DFT results

Compound & Case & Functional & Remark & Result \\
\hline
T-phase (P42/nmc) ZrO$_{2}$ (100) film with 12 layers of metal ions and vacuum on both sides & indexed on a 3.6 × 3.6 × 5.2 Å cell, bare & one-shot HSE06 on r2SCAN+rVV10 orbitals and geometries & not checked against measurements & γ$_{surf}$ (mean of both faces) 1.2 J m⁻²; energy above the bulk monoclinic (P21/c) polymorph 337.2 meV per cation; parent bulk phase energy with the monoclinic (P21/c) bulk set to zero 96.6 meV per cation \\
T-phase (P42/nmc) Hf$_{0.5}$Zr$_{0.5}$O$_{2}$ (100) film with 8 layers of metal ions and vacuum on both sides & indexed on a 3.6 × 3.6 × 5.2 Å cell, Hf and Zr in alternate planes, with 2 × (O replaced by 2 F) on each face per 37 Å² cell & r2SCAN on r2SCAN+rVV10 geometries & not checked against measurements; it may have no barrier to the lower form; only metastable & γ$_{surf}$ (mean of both faces, relative to the crystal and free HF and H2O at 0 K) -0.5 J m⁻²; energy with respect to the bulk monoclinic (P21/c) phase and isolated HF and H$_{2}$O molecules at 0 K -27.5 meV per cation; absolute difference in E$_{vac}$ between the top and bottom surfaces 0.00 eV \\
freestanding (110)-oriented HfO$_{2}$ thin film 8 cation layers thick, cut from the ferroelectric orthorhombic Pca2_1 phase & polar axis c, with 1 × (O replaced by 2 F) on each face per 36 Å² cell & one-shot HSE06 on r2SCAN+rVV10 orbitals and geometries & not checked against measurements & γ$_{surf}$ (mean of both faces, relative to the crystal and free HF and H2O at 0 K) 0.3 J m⁻²; energy with respect to the bulk monoclinic (P21/c) phase and isolated HF and H$_{2}$O molecules at 0 K 158.8 meV per cation; parent bulk phase energy with the monoclinic (P21/c) bulk set to zero 71.9 meV per cation; surface reaction energy for HF on the bare film, per O swapped for 2 F with H$_{2}$O eliminated (negative if downhill) -3.112 eV; ionization potential change ΔI compared with the bare slab (bulk valence band top to vacuum level, both faces averaged) 2.16 eV \\